{"compound": "amorphous ternary oxide containing indium and zinc in a mole ratio of 1 to 2", "system": "Zn atom (bonded to 5 O; 2.45 Å from the defect) at interstitial H (charge -1; as a hydroxyl; nearest metals Zn at 2.4 Å, Zn at 2.5 Å, Zn at 2.5 Å, Zn at 2.5 Å and In at 3.1 Å)", "method": "r²SCAN", "remark": "not checked against measurements; a learned potential made the glass; it may ionize in a larger cell; metals trap two of the electrons, and in HSE06 such forms are almost never as stable as charge +1; includes a lasting rearrangement of the glass; without the cell's charged background, about 0.2 eV higher per unit of positive charge; with the core hole its sign may differ", "initial-state ΔBE(Zn 1s) vs. the Zn mean in the defect-free film [eV]": 0.08, "Zn 1s binding energy shift without final-state effects, relative to the same atom in the absence of the defect [eV]": 0.22}